Cr3GeN (P-4m2, No. 115); DFT (r2SCAN); ħω_p: 2.28 eV; Fermi-surface rms average of vF: 1.92 ×10⁵ m/s; product of resistivity and mean free path: 20.5 ×10⁻¹⁶ Ω m²; smallest principal plasma frequency: 1.65 eV; maximum plasma energy ħω_p: 2.53 eV; resistivity scaling figure of merit ρλ for the best axis: 17.8 ×10⁻¹⁶ Ω m²
HfMn4Ga (F-43m); DFT (r2SCAN); bulk modulus: 82 GPa
Pm2TbIn3Te6 (C2/m, No. 12); r2SCAN+rVV10; ΔHf: -1.15 eV per atom
Ti4AuC2Bi (P-6m2); DFT (r2SCAN); ħω_p: 3.41 eV; Fermi-surface rms average of vF: 3.28 ×10⁵ m/s; product of resistivity and mean free path: 15.4 ×10⁻¹⁶ Ω m²; smallest principal plasma frequency: 2.85 eV; maximum plasma energy ħω_p: 3.65 eV; resistivity scaling figure of merit ρλ for the best axis: 13.8 ×10⁻¹⁶ Ω m²